Simulation summary

[DFT (PBEsol)] Cs3TaSe4 [I-42m], at a pressure of 1.5 GPa: volume = 44.9 Å³ per atom
[HSE06 hybrid DFT] cubic K2TeBr6, -3% uniaxial deformation along [001], cell otherwise fixed: computed smallest direct gap = 2.837 eV, hole mass (harmonic mean over directions) = 1.230 m_e, energy relative to the unstrained cell = 1.750 meV/atom, uniaxial stress, positive in tension = -0.545 GPa
[r2SCAN meta-GGA] RhSn4 [P3121], (11-20) biaxial strain, ε = +1%: density of states within about 0.4 eV of the Fermi level = 0.293 states/eV per atom, energy relative to the unstrained cell = 2.048 meV/atom, mean in-plane stress, positive in tension = 1.404 GPa
[r2SCAN meta-GGA] SrCaAu2Ga2 [P-3m1], -3% uniaxial deformation along [0001], cell otherwise fixed: energy relative to the unstrained cell = 4.283 meV/atom, uniaxial stress, positive in tension = -1.812 GPa
[vdW-DF3-opt1] CS2 [P42/mnm], at 2 GPa: lowest optical phonon at the zone centre (negative if imaginary) = 80.15 cm⁻¹
[DFT (PBEsol)] Ag4Y3SbO4S4 [I4mm], at the lattice parameters of Ag4Bi3SbO4S4: hole mass (harmonic mean over directions) = 1.006 m_e
[DFT-LDA] Ni3Si [Pm-3m]: density of states within about 0.2 eV of the Fermi level = 0.524 states/eV per atom, mean Fermi velocity = 1.530 10⁵ m/s
[AM05] Co4ZnAl3 [P4/mmm]: computed band gap = 0.00 eV
[DFT (PBEsol)] Ga2NAs [R3m], +0.8% biaxial strain in the (0001) plane: computed band gap = 0.00 eV
[PET-OMat-S (machine-learned potential)] NiCu10Al3 [P3m1]: lowest optical phonon at the zone centre (negative if imaginary) = 30.10 cm⁻¹
[HSE06 hybrid DFT] Zr4Pt2NiPd [Pm], (001) biaxial strain, ε = +1.6%: volume = 18.5 Å³ per atom
[DFT (PBEsol)] La4PSe3 [I4/mmm], +2.25% biaxial strain in the (001) plane: volume = 28.2 Å³ per atom
[WC] Ge3SnS3Te [Amm2]: computed band gap = 0.00 eV
[PBEsol+SOC] ZrVNi2Si4 [P4mm]: density of states within about 0.2 eV of the Fermi level = 0.715 states/eV per atom, largest spin moment on one atom = 0.163 μB, largest orbital moment on one atom, in size = 0.013 μB
[HSE06+D3] C7H6FN3O4S2 [P1]: computed smallest direct gap = 4.733 eV
[SevenNet-l3i5 (machine-learned potential)] Nb4V2Mo3 [P-3m1], +2% biaxial strain in the (0001) plane: volume = 16.6 Å³ per atom
[MACE-MPA-0 (machine-learned potential)] TiAu4 [Pnma], (001) biaxial strain, ε_∥ = +1.5%, ε_⊥ = 0: energy relative to the unstrained cell = 7.580 meV/atom, mean in-plane stress, positive in tension = 4.410 GPa
[r2SCAN+rVV10] W2Ta2C3 [C2/m]: density of states within about 0.2 eV of the Fermi level = 0.301 states/eV per atom
[TASK] KMgBiCl6 [P312], at a pressure of 3 GPa: computed smallest direct gap = 5.429 eV
[DFT (PBEsol)] Y2HfIr3 [P4/mmm] (remark: without LO-TO splitting): top optical phonon = 210 cm⁻¹
[DFT (PBEsol)] HfTa2SiC4 [P3m1]: elastic constant C33 = 251.8 GPa, elastic constant C44 = 50.00 GPa, Poisson's ratio (Hill average) = 0.351, longitudinal speed of sound in a polycrystal = 5.376 km/s, transverse speed of sound in a polycrystal = 2.574 km/s, elastic Debye temperature = 363.4 K
[PET-MAD-S 1.6 (machine-learned potential)] In5Ga3P4As4 [R3m]: elastic constant C44 = 28.95 GPa, Poisson's ratio (Hill average) = 0.279, Vickers hardness (empirical estimate) = 4.898 GPa, longitudinal speed of sound in a polycrystal = 4.593 km/s, transverse speed of sound in a polycrystal = 2.544 km/s, elastic Debye temperature = 288.6 K
[mBEEF] LaFe2Zn2C [P4/mmm], at the lattice parameters of LaRu2Zn2C: density of states within about 0.2 eV of the Fermi level = 0.653 states/eV per atom, spin polarisation near the Fermi level = -26.01 %, largest spin moment on one atom = 2.589 μB
[DFT-LDA] GeBiTe3 [P-31m] (remark: doubtful: it includes the strain energy of another functional's geometry): energy of formation = -0.10 eV per atom
[MACE-MPA-0 (machine-learned potential)] MnGaNO [Pca21] (remark: not the ground state): shear modulus (Hill average) = 54.35 GPa, Young's modulus (Hill average) = 143.9 GPa, Poisson's ratio (Hill average) = 0.324, longitudinal speed of sound in a polycrystal = 6.496 km/s, transverse speed of sound in a polycrystal = 3.314 km/s, elastic Debye temperature = 470.5 K
[r2SCAN meta-GGA] WCrPd6 [Pmm2]: volume = 14.8 Å³ per atom
[DFT (PBEsol)] SrFeRhAs2 [F222], I-4m2 configuration (remark: doubtful: it relaxed to a cell whose proportions differ from the given one's by over 8%): volume = 18.5 Å³ per atom
[HSE06 hybrid DFT] K2InBiI6 [R3]: volume = 48.2 Å³ per atom
[rVV10] C30H20OTe [P-1]: volume = 10.1 Å³ per atom
[PBEsol+SOC] Ta5Mn4Co [P4/mmm]: density of states within about 0.2 eV of the Fermi level = 0.446 states/eV per atom, largest spin moment on one atom = 1.175 μB, largest orbital moment on one atom, in size = 0.092 μB
[HSE06 hybrid DFT] Be2HgSSe2 [Cmc21]: computed smallest direct gap = 2.881 eV, hole mass (harmonic mean over directions) = 0.433 m_e
[r2SCAN meta-GGA] Cu3Se2 [R32], at a pressure of 12 GPa: computed band gap = 0.00 eV